Computed values

Q: What does DFT-r2SCAN give for intermetallic Ta4Au (Fmmm)?
A: The volume per atom is 17.9 Å³/atom.

Q: What does AM05 give for mercury replacing zinc in chalcopyrite ZnSiAs2 (1 of 16 replaced) (remark: doubtful: it includes the strain energy of another functional's geometry)?
A: The ΔE_sub is 0.36 eV.

Task: estimate the SOGGA result for the (100) face of In2AlSb3 (indium aluminum antimonide) (Pmmn) (thickness t = 12.5 Å).
Answer: work function Φ 4.15 eV

Q: What does DFT-PBEsol give for cobalt replacing palladium (4-fold site) in BaPd2P2 (barium palladium phosphide) (Cmme) (1 of 12 replaced)?
A: The electronic DOS in a window of about ±0.4 eV centered on the Fermi energy is 0.551 states/eV per atom.

Task: estimate the DFT-PBEsol result for a neutral oxygen vacancy in PbPoMnO6 (P312) (supercell of 27 atoms).
Answer: total spin magnetic moment of the cell 6.999 μB and largest local spin magnetic moment μ_spin 2.554 μB

Q: What does HSE06@PBE give for Mg2SiGeO6 (Cm)?
A: The calculated E_gap is 2.46 eV.

Task: estimate the DFT-r2SCAN result for Mg3ZnGa2P2N8 (P1).
Answer: transverse sound velocity vt of the polycrystalline aggregate 4.707 km s⁻¹ and Debye characteristic temperature from elastic data 704.0 K

Q: What does DFT-HSE06 give for neutral gallium on the phosphorus site (site 1 of 4) in Ga7InP7As (Cm) (supercell of 32 atoms)?
A: The calculated maximum bandgap in the neighbourhood of the Fermi energy is 1.265 eV and the calculated electronic gap between occupied and empty levels is 0.000 eV.